DFT results

[HSE06 on r2SCAN geometries] amorphous In-Ga mixed oxide with a molar In-to-Ga ratio of 3:1, O atom (bonded to 2 In and 1 Ga; to 3 In and 1 Ga without the defect; 2.92 Å from the defect) at interstitial H (charge +1; as a hydroxyl; nearest metals In at 2.4 Å, Ga at 2.7 Å, In at 2.7 Å, In at 2.8 Å and In at 2.9 Å) (remark: such values missed their lab check; a learned potential made the glass): ¹⁷O quadrupolar coupling constant C_Q = 3.14 MHz
[r2SCAN-D4//ωB97X-D3(BJ)] gas-phase dissociative ionization e⁻ + InH2(OSiMe3) → InH2 + OSiMe3⁺ (rearranged) + 2 e⁻ (remark: not checked against measurements): thermodynamic threshold (T = 0 K) = 10.05 eV
[LAK ΔSCF on r2SCAN geometries] TaN(001)–amorphous SiO2–TaN(001) junction with O added at an areal density of 4.0 nm⁻², Si atom (bonded to 4 O at 1.59 to 1.67 Å; 5.4 Å into the amorphous SiO2 from the electrode's outer plane) in a stack (remark: atoms' shifts narrowly missed their lab check; one small model of the interface; the shift's zero is unsure by a few tenths of an eV; the frozen core made Si's shifts 12% too large in test molecules): Si 2p BE shift (reference: mean peak position in amorphous SiO2, 3–5.5 Å from the metal) = -0.24 eV
[LAK on r2SCAN geometries] low-density a-InGaZnO4 (ρ = 5.24 g/cm³), O atom (of a hydroxyl; neighbours Zn at 1.95 Å (which has 4 O), In at 2.19 Å (6 O); H at 0.963 Å; 0.96 Å from the defect) at interstitial H (charge -1; as a hydroxyl; nearest metals Zn at 2.5 Å, Ga at 2.7 Å, In at 2.9 Å, Ga at 3.3 Å and Ga at 3.6 Å) (remark: such values missed their lab check; a learned potential made the glass; metals trap two of the electrons, and in HSE06 such forms are almost never as stable as charge +1; includes a lasting rearrangement of the glass): ¹⁷O quadrupolar coupling constant C_Q = -7.51 MHz, quadrupolar asymmetry parameter η_Q = 0.74
[RPBE] Mo(110) with adsorbed NH3 and no other surface species or termination layer, 0.89 intact molecules per nm²: shortest interfacial N-Mo bond, adsorbate N to substrate Mo = 2.35 Å
[HSE06] monoclinic hafnium dioxide (space group P21/c, monoclinic), missing O atom, on O bonded to 4 Hf at 2.20 Å on average, magnetization 0 μB per cell at charge 0 and 1 μB per cell at charge -1 (remark: the host also self-traps holes; such energies were too low in their lab check): vertical emission energy for radiative hole capture at charge state -1 = 4.54 eV
[HSE06] diamond cubic Si (space group Fd-3m), Ag on Si's site, net spin 1 μB at charge 0 and 2 μB at charge -1 (remark: the spin is unsure; from an extrapolated curve; such barriers missed their lab check, and real ones can be far lower): ΔE_b for electron capture, q = 0 (classical, from potential energy curves along the configuration coordinate) = 1.40 eV
[r2SCAN+rVV10] Ba-doped antipolar orthorhombic Pbca HfO2 with 3.12% Ba on the cation sites and 1.56% charge-compensating O vacancies on the O sites, epitaxially strained to the (111) plane of the polar phase at +2% biaxial strain, in its own lowest-energy orientation, single Hf31BaO63 SQS (remark: not checked against measurements): shortest edge length of the pseudo-cubic unit cell = 5.059 Å, length of the middle pseudocubic axis = 5.116 Å, length of the longest pseudocubic cell edge = 5.291 Å